At the SevenNet-l3i5 (machine-learned potential) level, MnNi₃Te₂Se₂ [Cmm2] shows a shear modulus (Hill average) of 13.99 GPa, a Young's modulus (Hill average) of 38.86 GPa, a Poisson's ratio (Hill average) of 0.389, a longitudinal speed of sound in a polycrystal of 3.419 km/s, a transverse speed of sound in a polycrystal of 1.458 km/s and an elastic Debye temperature of 179.8 K.
At the r2SCAN+D4 level, C₂₈H₁₂F₄N₄O₂S₂ [P-1] (at p = 4 GPa) (remark: doubtful) shows a mean electron mass of 1.24 m_e.
According to SevenNet-0 (machine-learned potential), SnCd₂S₂Se [I4mm] (under biaxial strain of +1.5% in the (110) plane, other dimensions fixed) (remark: doubtful: it relaxed to a cell whose proportions differ from the given one's by over 8%) has an energy relative to the unstrained cell of 3.237 meV/atom and a mean in-plane stress, positive in tension of 1.370 GPa.
At the DFT (PBEsol) level, Cs₄Ag₂AsSb [Amm2] shows a volume of 38 Å³/atom.
At the SevenNet-l3i5 (machine-learned potential) level, Zr₂HfWN₄ [C2/m] shows a shear modulus (Hill average) of 72.05 GPa, a Young's modulus (Hill average) of 197.6 GPa, a Poisson's ratio (Hill average) of 0.371, a longitudinal speed of sound in a polycrystal of 5.746 km/s, a transverse speed of sound in a polycrystal of 2.599 km/s and an elastic Debye temperature of 384.4 K.
At the PET-MAD-S 1.6 (machine-learned potential) level, Zr₃GeP [Cmcm] (remark: doubtful: it relaxed to a cell whose proportions differ from the given one's by over 8%) shows a bulk modulus of 115 GPa.
At the r2SCAN meta-GGA level, La3FeSn [P4mm] shows a density of states within about 0.2 eV of the Fermi level of 0.456 states/eV per atom.
According to WC, MnPdGa₂ [P4/mmm] (remark: not the ground state) has a density of states within about 0.2 eV of the Fermi level of 0.437 states/eV per atom, a mean Fermi velocity of 4.308 10⁵ m/s, a spin polarisation near the Fermi level of -35.83 %, a largest spin moment on one atom of 2.161 μB, a magnetocrystalline anisotropy (positive for an easy axis) of 0.136 meV/atom and a magnetocrystalline anisotropy per volume (positive for an easy axis) of 1.602 MJ/m³.